{"compound": "CaAg2ZrO4", "space_group": "P2/c", "method": "HSE06", "theoretical least direct gap [eV]": 3.74, "theoretical band gap with spin-orbit coupling [eV]": 3.44}
{"compound": "V2Mo2O11", "space_group": "Pmmn", "method": "HSE06", "theoretical least direct gap [eV]": 3.43, "theoretical band gap with spin-orbit coupling [eV]": 2.78}
{"compound": "KMnW2O8", "space_group": "P-1", "method": "HSE06", "theoretical least direct gap [eV]": 3.04}
{"compound": "MgBe2(PO4)2", "space_group": "R3", "method": "HSE06", "theoretical least direct gap [eV]": 7.65, "density [g/cm³]": 2.75, "energy above competing phases [meV/atom]": 32}